{"formula": "orthorhombic PtS2Sn", "sg": "No. 63", "xc": "r2SCAN+rVV10", "density [g/cm³]": 7.34, "energy above competing phases [meV/atom]": 216, "cohesive energy [eV/atom]": 4.31, "states at Fermi level [per eV per atom]": 0.25}